Computed values

## short-circuited MoN(0001)/Zn0.67Mg0.33O(0001)/MoN(0001) capacitor with a wurtzite film and Mo-terminated electrodes, 8 cation planes thick, ordered alloy with zigzag chains of the rarer cation, NiAs-type MoN strained to fit the film, single domain, planes counted from the interface that the polarization points away from
r²SCAN+rVV10 results
remark: not checked against measurements; an interface reacted
average Bader charge of the cations in cation plane 7: 1.38 e
average Bader charge of the cations in cation plane 8: 0.92 e

## TiN/o-Hf0.5Zr0.5O2/TiN stack in short circuit ((001)-oriented Pca2_1 film, Ti-terminated (111) electrodes), 8 cation planes thick, ordered alloy, rock-salt TiN strained to fit the film, single domain, polarization counted from cubic fluorite, with Si in place of all the outermost cations at its top interface, polarized away from the top interface, planes counted from the interface that the polarization points away from
r²SCAN+rVV10 results
remark: not checked against measurements; an interface reacted; the film became distorted at an interface
average Bader charge of the cations in cation plane 7: 2.54 e
average Bader charge of the cations in cation plane 8: 1.98 e

## Ag(001)/wz-AlN(0001)/Ag(001) heterostructure under short-circuit conditions, 8 cation planes thick, fcc Ag strained to fit the film, abrupt single-domain model, planes counted from the interface that the polarization points away from
r²SCAN+rVV10 results
remark: not checked against measurements; the electrode is strained by up to 7.0%; an electrode reconstructed
average Bader charge of the cations in cation plane 7: 2.40 e
average Bader charge of the cations in cation plane 8: 2.22 e

## Nb(110)/wz-GaN(0001)/Nb(110) heterostructure under short-circuit conditions, 8 cation planes thick, bcc Nb strained to fit the film, single domain, planes counted from the interface that the polarization points away from
r²SCAN+rVV10 results
remark: not checked against measurements; an electrode reconstructed; an interface reacted
average Bader charge of the cations in cation plane 7: 1.38 e
average Bader charge of the cations in cation plane 8: 0.20 e